## Ta5Pt (Cmmm), (010) surface, 13.5 Å film
GGA-PBEsol results
density of states N(E) averaged over approximately EF ± 0.2 eV: 1.002 states/eV per atom